With r2SCAN-D4//ωB97X-D3(BJ), we obtain for gaseous GeHBr (name: bromogermylene) (remark: this method's mean absolute error is over its lab check's limit) an IP_vert of 9.26 eV.